At the HSE06 on r2SCAN geometries level, the recoil ejection of F from the surface of pristine Si(100) in the p(2×2) buckled-dimer reconstruction after an uptake of 3.4 F atoms nm⁻² (T = 0 K, cell area A = 1.18 nm², outward recoil ⊥ surface, outermost F bound to 1 surface Si) (remark: the same calculation in r2SCAN missed its lab check on differences between elements' cohesive energies) shows an unrelaxed removal energy of neutral F (all atoms fixed) of 5.65 eV.